Simulation summary

formula & symmetry & system & method & remark & result \\
\hline
hexagonal NbWS$_2$Te$_2$ & P$\bar{6}$m2 & neutral missing S atom, cell size N$_{atoms}$ = 24 & PBE+D3(BJ) & doubtful & mean density of states in a window of roughly ±0.4 eV centred on E$_F$ 0.400 states/eV per atom \\
(001) orthorhombic NbPSe surface & Immm & 18.6 Å thick & SevenNet-0 (machine-learned potential) & - & specific surface energy 1.16 J m-2 \\
hexagonal ordered Sn$_{0.5}$Ge$_{0.5}$ & P6$_3$mc & As-for-Ge substitution, 1-in-24 replacement & PBE & - & calculated energy separation between the highest filled and lowest empty states 0.000 eV \\
(001) tetragonal ScZr$_2$C$_3$ surface & I4/mmm & 6.9 Å thick & PBE & - & electron work function 4.57 eV \\
(11$\bar{2}$0) trigonal ordered ZnS$_{0.5}$Se$_{0.5}$ surface & P3m1 & 3.9 Å thick & PET-OMat-S (machine-learned potential) & - & specific surface energy 0.24 J m-2 \\
MgCd2O3 & P3m1 & (11-20) surface, 7.0 Å film & HSE06 & - & calculated bandgap energy 2.31 eV \\
(010) monoclinic Al$_6$P$_2$As$_3$Sb surface & Cm & 18.2 Å thick & PBE & - & CBM depth below vacuum 3.82 eV \\
(001) orthorhombic nickel monogermanide surface & Pnma & 11.5 Å thick & PBE & - & electron work function 4.35 eV \\